Simulation summary

[PBE] Ca3Pb (space group Pm-3m): mean Fermi velocity = 2.403 10⁵ m/s
[WC] fluorite-type CrH2 (remark: not the ground state): mean Fermi velocity = 3.290 10⁵ m/s, spin polarisation near the Fermi level = 0.16 %, largest spin moment on one atom = 0.544 μB
[PBEsol] intermetallic FeRu (space group Pm-3m, cubic): mean Fermi velocity = 3.820 10⁵ m/s, spin polarisation near the Fermi level = -15.54 %, largest spin moment on one atom = 2.501 μB, energy relative to the P4/nmm structure = 100.7 meV/atom
[LDA] PtCdSeTe (space group P4/mmm, tetragonal), same cell size and shape as PtGeSeTe (remark: doubtful): mean Fermi velocity = 8.946 10⁵ m/s
[PBE] omega-Ta (space group P6/mmm): mean Fermi velocity = 4.468 10⁵ m/s
[rev-vdW-DF2] tantalum tungsten carbide (TaWC2) (space group R-3m, rhombohedral), uniaxial ε_[1-100] = +2.4%, ε⊥ = 0: mean Fermi velocity = 7.036 10⁵ m/s
[r²SCAN] intermetallic IrTi (space group Pm-3m, cubic) (remark: doubtful): mean Fermi velocity = 2.907 10⁵ m/s
[PBEsol] ordered TiSi0.5Ge0.5 (space group P-6m2, hexagonal), +2% (11-20) biaxial strain: mean Fermi velocity = 2.762 10⁵ m/s, energy relative to the unstrained cell = 4.733 meV/atom, mean in-plane stress, positive in tension = 2.499 GPa